When FeNbTe3 (#11) is calculated with PBE+D3(BJ), the magnetization M is 0.36 μ_B/atom.